Calculated properties

| formula | symmetry | case | method | remark | result |
|---|---|---|---|---|---|
| Pt5Cu | P4/mmm | (110) surface plane, slab thickness = 5.8 Å | GGA-PBEsol | doubtful | density of states within about 0.2 eV of the Fermi energy 1.591 states/eV per atom |
| PtPdAgB | R3m | (11-20) surface plane, slab thickness = 9.2 Å | BLYP | - | density of states within about 0.2 eV of the Fermi energy 0.318 states/eV per atom |
| Pd4Ag3Ga | I4/mmm | (100) surface plane, slab thickness = 4.2 Å | GGA-PBEsol | - | density of states within about 0.2 eV of the Fermi energy 0.206 states/eV per atom |
| PdAuSn6Sb2 | C2 | (100) surface plane, slab thickness = 17.4 Å | r²SCAN | - | density of states within about 0.2 eV of the Fermi energy 0.373 states/eV per atom |
| Zr3W3N4 | C2 | - | HSE12s | - | density of states within about 0.2 eV of the Fermi energy 0.363 states/eV per atom |
| Ba2IrO4 | I4/mmm | (100) surface plane, slab thickness = 8.0 Å | SCAN+rVV10 | - | density of states within about 0.2 eV of the Fermi energy 0.621 states/eV per atom |
| SrPt2GaAl | I-4m2 | (100) surface plane, slab thickness = 10.5 Å | TM | - | density of states within about 0.2 eV of the Fermi energy 0.482 states/eV per atom |
| MgFeIr2 | Fm-3m | - | HSE | - | density of states within about 0.2 eV of the Fermi energy 0.277 states/eV per atom; spin polarisation in the vicinity of the Fermi level 16.25 %; highest spin magnetic moment among all atomic sites 3.661 Bohr magnetons |